| formula | system | method | remark | result |
|---|---|---|---|---|
| InGaAs2(001) covered by Zr2Ag | - | r2SCAN | - | interfacial energy γ -0.82 J/m^2 |
| ZnSe(001) covered by CaPb3 | - | r2SCAN | - | interfacial energy γ -0.54 J/m^2 |
| F-43m ZnSe(100) on Fd-3m MgIn2S4(100) | - | r2SCAN+rVV10 with HSE06 band edges | - | VBM of ZnSe relative to MgIn2S4 0.73 eV; CBM of ZnSe relative to MgIn2S4 0.35 eV |
| selenium substituted for phosphorus at the interface of In0.5Al0.5P grown on In0.5Ga0.5P(001) | 1.55×10¹⁴ per cm² | r2SCAN | - | energy to transfer the dopant from the In0.5Ga0.5P interior to the interface 0.04 eV; energy to transfer the dopant from the In0.5Al0.5P interior to the interface -0.04 eV; energy change on moving the impurity from the interior of In0.5Ga0.5P to the interior of In0.5Al0.5P 0.08 eV |
| Pnma Cr3C2(001) on Fm-3m CeO2(110) | - | r2SCAN+rVV10 | - | shortest interatomic distance across the interface 1.89 Å; potential step due to the interface dipole 1.45 eV |
| AlGaAs2(112) (P-4m2) [zincblende (110)] on AlInP2(100) (P-4m2) [zincblende (110)], coincidence cell 4 | - | r2SCAN+rVV10 with HSE06 band edges | not checked against measurements | VBM of AlGaAs2 relative to AlInP2 0.44 eV; CBM of AlGaAs2 relative to AlInP2 0.01 eV |
| CoAl(110) on W5Si3(101) (W5Si3 structure) | - | r2SCAN+rVV10 | - | ideal work of separation 3.99 J/m^2; W_ad (capped at 2γ_metal) 3.99 J/m^2; contact angle θ 61 degrees; metal–substrate distance 1.89 Å |
| ZrNI/In2Se3-oct vdW heterojunction | - | HSE06 with r2SCAN's spin-orbit shift | unreliable, as it has next to no gap | calculated energy gap of In2Se3-oct 1.504 eV; calculated energy gap of ZrNI 1.168 eV |